Computed values

At the ωB97M-V/SMD//B3LYP-D4 level, the aqueous cleavage of the Ge-O bond of Ge(GeH3)2(OH)-OGeH3 (a cluster model of germanium's native oxide) by F⁻ (3 further explicit waters, etchant at 1 mol/L, associative path) (remark: this method missed its lab check) shows an activation free energy at 25 °C (largest rise from the reactants or any earlier minimum) of 77.1 kJ mol⁻¹, a base-10 logarithm of the per-bond Eyring rate in s⁻¹ at 25 °C and an etchant concentration of 1 mol L⁻¹ of -0.7 and a per-bond log_10(k_TST/L mol⁻¹ s⁻¹) at 25 °C in the dilute limit of -0.7.
According to optB88-vdW//rev-vdW-DF2, the reaction tmeda* → CH3N(CH3)CH2CH2* + N(CH3)2* on Al-terminated Ni2Al3(10-11) (tmeda: tetramethylethylenediamine) (remark: not checked against measurements) has an energy of reaction with all species adsorbed separately of -2.02 eV.
At the rev-vdW-DF2 level, W_3 on hydroxylated m-HfO2(-111) (2.3 terminal and 2.3 bridging OH groups per nm²) (lowest form found, unreacted with the surface) (remark: the same calculation in r2SCAN+rVV10 missed its lab check; rests on an intact structure that is metastable against reacting with the surface) shows an E_b = [n E_adatom/slab − E_cluster/slab − (n − 1) E_slab]/n of 2.27 eV, a binding energy of one atom to the rest of the adsorbed cluster, relative to an isolated adatom (positive if bound) of 3.86 eV, an energy per metal atom referenced to the bulk phase of the metal of 3.77 eV and a per-atom atomization energy of the supported cluster, to free atoms and the bare surface of 4.96 eV.
According to rev-vdW-DF2//r²SCAN+rVV10, NF3 on unpassivated In0.5Ga0.5As(110) (coverage 0.69 per nm², reacted: split into NF2 (on As) and F (on Ga and In), 1 F-N bond opened) (remark: the same calculation in r2SCAN+rVV10 missed its lab check; the alloy is an ordered stand-in; other products may be lower) has a reactive adsorption energy from the gas (negative if exothermic) of -2.32 eV.
According to r²SCAN, P on Si's site in HfSiO4 [I41/amd] (charge -1, atom: O with 1 P at 1.57 Å and 2 Hf at 2.20 to 2.24 Å, 1.6 Å from the defect) has an O Bader charge q (ground state) of -1.46 e and a change in O Bader charge relative to the perfect crystal of 0.02 e.
At the HSE level, the point defect Rh_As in alpha-As2Se3 (on the 4e site with 3 Se neighbours at a mean 2.42 Å, with the pure elements as reservoirs) (remark: a hybrid suits this metal reservoir poorly; not checked against measurements) shows an energy of defect formation with the Fermi level at the gap centre of 0.00 eV, a defect charge state q (E_F at midgap) of 0.00 e, a defect formation energy at the valence band maximum (q = +2) of -0.18 eV, a defect formation energy at the valence band maximum (q = 0) of 0.00 eV, a defect formation energy at the valence band maximum (q = -1) of 1.49 eV and a defect formation energy at the valence band maximum (q = -2) of 3.36 eV.
According to LAK on r²SCAN geometries, an O atom (bonded to 1 In and 3 Zn; 3.33 Å from the defect) at an O vacancy (charge 0; the missing O was bonded to 4 Zn; nearest metals Zn at 1.4 Å, Zn at 1.6 Å, Zn at 1.7 Å, Zn at 2.3 Å and Zn at 3.1 Å) in a-InZnO (In:Zn = 1:2) (remark: such values missed their lab check; a learned potential made the glass) has a ¹⁷O quadrupolar coupling constant C_Q of -1.34 MHz.
According to r²SCAN+rVV10, the etch step COF2(g) → COF (near the surface, with no covalent bond to it) + F (on 3 Mo) (COF2 breaking its C-F bond) on S-deficient monolayer MoS2 lacking one in 16 of the top-layer S atoms (1.40 nm² cell) (remark: charges from the smooth valence density) has a net Bader charge on the atoms originating from the gas at the transition state of -0.43 e and an overall Bader (AIM) charge on the atoms of gas-phase origin with the products adsorbed on the surface of -1.03 e.
At the r²SCAN+rVV10 level, (111)-oriented bixbyite Y2O3 hydroxylated to 3.1 bridging OH per nm² and then covered with 0.5 adsorbed HCl per nm² (1.94 nm² cell) shows a modification-induced vacuum level shift, measured against the potential deep inside the slab of 0.30 eV.
According to CCSD(T)//ωB97X-D3(BJ), the reaction TaCl4(OH)(g) → TaCl3(OH)(g) + Cl(g) (remark: not checked against measurements) has a BDE(0 K) of 3.82 eV.
At the PW6B95-D3(BJ)//ωB97X-D3(BJ) level, an intermediate minimum on the potential energy surface for the gas-phase oxidative addition RuCl2(CO)2 + CH4 → RuH(CH3)Cl2(CO)2 (singlet, with both the old and the new bonds) (remark: not checked against measurements) shows a H_rel (298 K, separated reactants as zero) of -19.4 kJ mol⁻¹.
At the PBE0-D3(BJ)//ωB97X-D3(BJ) level, the gas-phase dissociative ionization e⁻ + SnMe3(SMe) → SnMe3 + SMe⁺ (rearranged) + 2 e⁻ (remark: not checked against measurements) shows a thermochemical reaction threshold ΔE(0 K) of 11.03 eV.
At the rev-vdW-DF2 level, Mo((CH3)3CN)2Cl2 adsorbed on Mo(110) precovered with 14.3 Zn per nm² (1.75 nm² cell) (remark: an adsorbed state may be short-lived) shows a Bader net charge Q_ads of -0.85 e, a change in work function due to adsorption of -0.48 eV and a highest harmonic vibrational frequency of the adsorbate of 3053 cm-1.
According to B3LYP-D4/C-PCM, the 3rd TS of Ta-O scission in Ta2O5 wet etching (etchant H3PO4, water solvent, cluster model TaO(OH)2-OTaO(OH)2) (2 further explicit waters, etchant at 1 mol/L, a path on which the metal first binds the new group; at this point: Ta-O breaks) has a Ta-O bond distance (bond to the leaving group) of 3.150 Å and an absolute value of the imaginary frequency of 61 cm-1.
At the GGA-PBEsol level, the band of the bend of CH bonded to two C and Ru (mixed with the C-C stretch of CH bonded to two C and Ru; the 3rd highest in wavenumber of 4 such; 2 modes per cell) at the reacting site before the step O-H* + O-Ru(C5H5)* → (O)2Ru* + CpH (earlier: RuCp2 binds at O-H and loses Cp as CpH) on amorphous SiO2 with a surface OH density of 4.1 nm⁻² (1.5 nm² cell) (remark: not checked against measurements; one small patch, and a learned potential made the glass) shows an IR intensity per cell with the field normal to the surface of 8.0 km/mol.
According to r²SCAN, an ordered substitutional alloy with As occupying 1/8 of the P sites in InP [F-43m] (neutral In8P7As cell of symmetry F-43m, in tension along [111], other stresses relaxed) has a transverse strain perpendicular to the loading direction and to [1-10] at 15% tensile strain of -2.0 %, a transverse strain perpendicular to the loading direction and to [1-10] at 16.4% tensile strain of -2.0 %, a transverse strain perpendicular to the loading direction and to [1-10] at 17.5% tensile strain of -2.0 %, a transverse strain perpendicular to the loading direction and to [1-10] at 18.8% tensile strain of -1.9 % and a transverse strain perpendicular to the loading direction and to [1-10] at 20% tensile strain of -1.8 %.
At the r²SCAN ΔSCF on r²SCAN+rVV10 geometries level, a C atom (bonded to 3 F and C; one of 2 alike) of intact adsorbed hexafluoroacetylacetone (enol) on (0001)-oriented hexagonal La2O3 with a hydroxylated surface carrying 10.0 OH sites per nm² (coverage 0.83 per nm²) (remark: its lab check passed, but had no case like this; one of several forms of this termination; the surface is metastable, as it has a lower form; a bond of the surface opens; a little less sure, as it converged slowly) shows a C 1s core ionization energy (relative to the vacuum level of the surface with no adsorbate, calibrated using one experimental peak) of 295.70 eV.
According to r²SCAN, a free-standing 2.29 nm thick (110) film of PtAl2 [Fm-3m] (11 atomic layers, 300 K, current along [001]) (remark: not checked against measurements) has a conductance per unit width in the ballistic limit of 20.7 G₀/nm, a ballistic conductance per unit area of 0.700 ×10¹⁵ S/m², a ballistic conductance per unit area relative to bulk of 0.760 and an electrical conductivity normalized to the bulk value for the same constant relaxation time of 0.541.
At the HISS level, a Si dangling bond (backed by three O) with added O near the interface of SiO2 on Si(110) (4.3 Å into the amorphous SiO2 from interface 2) (remark: one site in one model; shallow levels aren't counted; a lower structure may be missing) shows an equilibrium trap charge state with E_F at E_v of Si of 0.00 e and a stable charge state at the Si CBM of -1 e.
At the r²SCAN-D4//ωB97X-D3(BJ) level, the reactant complex of the gas-phase ligand exchange CuI + Al(N(CH3)2)3 → Cu(N(CH3)2) + Al(N(CH3)2)2I (singlet) (remark: not checked against measurements) shows a H_rel (298 K, separated reactants as zero) of -182.1 kJ mol⁻¹.
According to HSE, the point defect Pd_i in rhombohedral YOF (remark: a lower state may be missing; this method missed its lab check on levels) has a zero-phonon line for electron capture in charge state +1 of 3.33 eV, an E_rel (e⁻ capture at q = +1) of 1.16 eV, a mean phonon energy ħω for electron capture at q = +1 of 59 meV, a lower limit of the Huang-Rhys parameter for electron capture at q = +1 of 19.9, a classical barrier for nonradiative electron capture in the +1 charge state of 1.01 eV and an emission peak energy for radiative electron capture in charge state +1 of 2.17 eV.
At the harmonic transition-state theory on r²SCAN+rVV10//rev-vdW-DF2 level, cyclo[CH(SiI2)CHCHCHCH](ads) → Cp(ads) + SiI2(ads) on Si-terminated ZrSi2(021), axes c < a < b (remark: the same calculation in rev-vdW-DF2 missed its lab check on barriers; the barrier may be far too high, as the top wasn't joined to the reactant; no saddle, as the path falls straight to the products) shows a decadic logarithm of the forward rate coefficient in s⁻¹ at 200 °C of 9.9, a decadic logarithm of the forward rate coefficient in s⁻¹ at 300 °C of 10.6, a decadic logarithm of the forward rate coefficient in s⁻¹ at 400 °C of 11.1 and a log10 of the site-normalized backward rate constant in s⁻¹ at unit coverages, 300 °C of 4.9.
According to RPBE//r²SCAN+rVV10, the removal of one surface atom as Au(g) on initially clean Au(100) after adsorption of 0.7 F atoms per nm² (1.34 nm² cell) (remark: not checked against measurements; an upper bound) has a minimum removal energy over the sites sampled, any ligands coming from the surface of 2.69 eV.
At the r²SCAN with semicore states level, a Ga atom (bonded to 5 O at 1.82 to 2.11 Å) in amorphous In-Ga oxide (In:Ga = 1:5) (defect-free, quenched sample 5) (remark: such values missed their lab check; a learned potential made the glass; the sign means little, as η is near 1) shows a quadrupole interaction constant C_Q of the ⁷¹Ga nucleus of -21.6 MHz.
At the level of a mean-field microkinetic model on optB88-vdW//rev-vdW-DF2 (worse than guessing on published processes), Ni thermal ALD on the Ni(111) surface with Ni(acac)2 as the precursor and NH3 as the co-reactant (doses: 10 Pa for 2 s then 100 Pa for 10 s, with 5 s purges, acac: acetylacetonate) (remark: this model missed its lab check; the model has no sink for the precursor's carbon, so any that stays limits growth; saturation is unsure, as dense layers rebuild the surface; no growth of Ni, with solid C favoured; that may be false, as this functional puts deposition too far uphill) shows a net growth per cycle (GPC) of Ni at 100 °C of 0.00 atoms/nm² and a net growth per cycle (GPC) of Ni at 200 °C of 0.00 atoms/nm².
According to LAK with a full core hole on r²SCAN geometries, an O atom (of a hydroxyl; neighbours Ga at 1.90 Å (which has 4 O), Ga at 2.15 Å (6 O), In at 2.59 Å (5 O); H at 0.986 Å; 0.99 Å from the defect) at interstitial H (charge +1; as a hydroxyl; nearest metals Ga at 2.3 Å, Ga at 2.7 Å, In at 2.7 Å, Ga at 2.8 Å and Ga at 2.9 Å) in amorphous In-Ga oxide (In:Ga = 1:2) (1 eV broadening, energy scale calibrated to ZnO's measured peak) (remark: such values missed their lab check; a learned potential made the glass; includes a lasting rearrangement of the glass) has a leading-edge position of the O K-edge XAS at σ_abs = 0.25 Mb of 533.67 eV, an intensity-weighted mean energy of the O K-edge absorption (528–548 eV) of 539.70 eV, an oxygen K-edge absorption peak energy (1st of 4 peaks) of 535.2 eV, an E_peak (O K-edge XAS, 2nd of 4 peaks) of 537.3 eV, a hν at O K-edge XAS peak 3 of 4 of 539.0 eV and an oxygen K-edge absorption peak energy (4th of 4 peaks) of 540.3 eV.
According to r²SCAN on r²SCAN+rVV10 geometries, a free-standing (101) film of 6 cation layers cut from tetragonal (P42/nmc) HfO2 (indexed on a 3.6 × 3.6 × 5.2 Å cell, bare, doped with 2 Lu for Hf and 1 O vacancy per 45 Å² cell, dopants in the middle layers) (remark: not checked against measurements; includes the doped film's leaving its phase) has an absolute change in vacuum-level offset upon doping of 1.04 eV.
According to r²SCAN, H interstitial in amorphous In-Ga-Mg-O (In:Ga:Mg = 1:1:1) (mean over O sites bonded to 2 Ga + 1 Mg) (remark: a learned potential made the glass; not checked against measurements) has an energy relative to the average O site, charge +1 of -0.01 eV.
At the transition-state theory on rev-vdW-DF2//r²SCAN+rVV10 level, the etch step (*Ge)GeH2(OH) + H2O(g) → *GeH + GeH2(OH)2(g) (H2O breaking the last Ge-Ge back bond) on hydrogen-terminated germanium (111) with one Ge-H bond per top-layer atom (1.25 nm² cell) (remark: r2SCAN+rVV10 missed its lab check on barriers) shows a log10 of the elementary-step rate per free surface site in s⁻¹ from the gas at p = 1 Torr and T = 25 °C of -17.2, a log10 of the elementary-step rate per free surface site in s⁻¹ from the gas at p = 1 Torr and T = 250 °C of -8.8, a log10 of the elementary-step rate per free surface site in s⁻¹ from the gas at p = 1 Torr and T = 600 °C of -4.3, a log10 of the rate constant in s⁻¹ for reaction from the adsorbed state at 25 °C of -12.3, a log10 of the rate constant in s⁻¹ for reaction from the adsorbed state at 250 °C of -2.2 and a log10 of the rate constant in s⁻¹ for reaction from the adsorbed state at 600 °C of 3.1.
According to r²SCAN+rVV10 with HSE06 band edges, the point defect Sc_In in cubic ordered In0.75Al0.25As [P-43m] (an ordered alloy, in the growth that favours it most, with chemical potentials relative to the elements of -2.51 eV for Sc and 0 eV for In) (remark: not checked against measurements) has a defect formation energy at the valence band maximum (q = 0) of 1.31 eV and an energy of defect formation with the Fermi level at the gap centre of 1.31 eV.
According to ωB97X-D3(BJ), the saddle point for the gas-phase CoCl2 + SiHCl3 → Co(SiCl3)Cl + HCl silylation reaction (quartet path) has an incipient H–Cl bond distance of 1.40 Å and a Mayer bond order of the developing hydrogen–chlorine bond of 0.65.
At the r²SCAN+rVV10 level, a H monomer on bare GaN(10-10) (remark: this method missed its lab check on barriers; the saddle lies beneath the surface) shows a surface migration energy by the hopping mechanism, second easiest direction of 2.290 eV.